Computed values

The (112̄0) surface of SrHSBr (P6₃mc) (4.7 Å thick) was studied in DFT (PBEsol), where its surface energy σ equals 0.27 J/m².
Within DFT (PBEsol), the (100) surface of ZrCu2Si2 (I4/mmm) (7.4 Å film) is found to have a surface energy σ of 2.01 J/m².
The (001) surface of RbBeF3 (P212121) (12.5 Å film) was studied in r²SCAN+D3(BJ), where its surface energy σ equals 0.23 J/m².
The (311) surface of L12 Pt₃Sn (Pm3̄m) (6.0 Å thick) was studied in r2SCAN meta-GGA, where its surface energy σ equals 1.61 J/m².
The (110) surface of IrRh (Pmmn) (8.8 Å thick) was studied in DFT-LDA (remark: doubtful: it includes the strain energy of another functional's geometry), where its surface energy σ equals 2.76 J/m².
Within EAM (force field), the (110) surface of Co₄PdNi (Amm2) (4.3 Å thick) is found to have a surface energy σ of 2.06 J/m².
The (100) surface of Co3Ga2Ge2 (Immm) (7.8 Å film) was studied in MACE-MPA-0 (machine-learned potential), where its surface energy σ equals 1.08 J/m².
The (010) surface of W4Mo2C3 (Cm) (18.0 Å film) was studied in DFT (PBEsol), where its surface energy σ equals 3.49 J/m².
The (0001) surface of MnIr2Al4 (R-3m) (6.7 Å film) was studied in HSE06 hybrid DFT (remark: doubtful: it includes the strain energy of another functional's geometry), where its surface energy σ equals 1.86 J/m².
The (112̄0) surface of Nb₄SnC₂P (P6̄m2) (8.1 Å thick) was studied in DFT (PBEsol), where its surface energy σ equals 2.55 J/m².
The (100) surface of NiSeO₃ (Pnma) (11.7 Å thick) was studied in HSE06 hybrid DFT (remark: not the ground state), where its surface energy σ equals 0.52 J/m².
The (100) surface of SnSe (I4/m) (11.4 Å thick) was studied in PET-OMat-S (machine-learned potential), where its surface energy σ equals 0.04 J/m².